Computed values

With DFT-LDA, we obtain for GaAsAl4N2P4 (space group Cm) a hole mass (harmonic mean over directions) of 1.093 m_e.